{"formula": "Pt₃Co₂Nb₁₀", "sg": "Pnnm, No. 58", "xc": "r2SCAN", "remark": "with spin-orbit coupling", "E_hull (compound itself excluded from the hull) [meV per atom]": 42}
{"formula": "InCo₂Th₂", "sg": "P4/mbm, No. 127", "xc": "r2SCAN", "E_hull (compound itself excluded from the hull) [meV per atom]": 18, "Fermi-level density of states [per eV per atom]": 0.69}
{"formula": "BiSnW₈", "sg": "I4mm, No. 107", "xc": "r2SCAN+rVV10", "remark": "with spin-orbit coupling", "E_hull (compound itself excluded from the hull) [meV per atom]": 112}
{"formula": "AuAgPt₄", "sg": "C2/m, No. 12", "xc": "r2SCAN", "E_hull (compound itself excluded from the hull) [meV per atom]": 25, "Fermi-level density of states [per eV per atom]": 1.23}